Calculated properties

## ordered Cu3VS2Te1.5Se0.5 (Cm)
HSE06 results
remark: doubtful: it includes the strain energy of another functional's geometry
formation energy referenced to the Cmm2 phases of Cu3VS2Te2 and Cu3VS2Se2: 0.378 meV/atom